DFT results

Crystal	Symmetry	Functional	Result
Ra₃MgNb₂O₉	P3̄m1, #164	r2SCAN shifted to the HSE06 gap	refractive index in the long-wavelength limit 2.12; optical dielectric constant 4.47; RI at 589 nm 2.17; optical anisotropy Δn in the long-wavelength limit 0.023; 589 nm birefringence 0.026; Abbe coefficient 28
YPt₉Ga₂	P4/mmm, #123	r²SCAN	first-neighbor distance r(Pt–Ga) 2.75 Å; smallest platinum–platinum separation d_min 2.75 Å; first-neighbor distance r(Y–Pt) 2.82 Å
SrCd₅Cl₁₂	C2/m, #12	r2SCAN+rVV10 shifted to the HSE06 gap	refractive index in the long-wavelength limit 1.81; optical dielectric constant 3.29; RI at 589 nm 1.84; optical anisotropy Δn in the long-wavelength limit 0.039; 589 nm birefringence 0.041; Abbe coefficient 38
Gd(NO₃)₃	P2₁/c, #14	r2SCAN+rVV10	net magnetic moment μ 0.00 μB/atom